DFT (PBEsol) run on Cd4At7Cl in P1 finished: Cl–neighbour distance averaged over the 2 closest atoms = 2.514 Å
HSE06+D3 run on Zr4N4BrClI2 in Fmm2 finished: Cl–neighbour distance averaged over the 2 closest atoms = 2.631 Å
HSE06 hybrid DFT run on PbMgAsO4Cl in C2/c finished: Cl–neighbour distance averaged over the 2 closest atoms = 2.329 Å
HSE06 hybrid DFT run on KCdFBrCl in Pm finished: Cl–neighbour distance averaged over the 2 closest atoms = 2.689 Å, Br–neighbour distance averaged over the 2 closest atoms = 2.790 Å
r2SCAN meta-GGA run on TiAlBr₂Cl₄ in P-1 finished: Cl–neighbour distance averaged over the 2 closest atoms = 2.401 Å
r2SCAN meta-GGA run on HgIn2PbI3Cl in Cm finished: Cl–neighbour distance averaged over the 2 closest atoms = 2.911 Å, I–neighbour distance averaged over the 2 closest atoms = 3.265 Å